DFT results

- LaSnH (Cmcm): r²SCAN distance between the nearest lanthanum and hydrogen atoms 2.50 Å, shortest Sn–Sn bond length 2.85 Å
- orthorhombic MgIr5Zn6 (No. 71): r²SCAN distance between the nearest iridium and zinc atoms 2.55 Å, distance between the nearest magnesium and zinc atoms 2.66 Å
- orthorhombic LaZn2 (No. 74): r²SCAN shortest Zn–Zn bond length 2.62 Å, distance between the nearest lanthanum and zinc atoms 3.14 Å
- Y2MnSe4 (Fd-3m): r2SCAN+rVV10 distance between the nearest manganese and selenium atoms 2.56 Å, distance between the nearest yttrium and selenium atoms 2.85 Å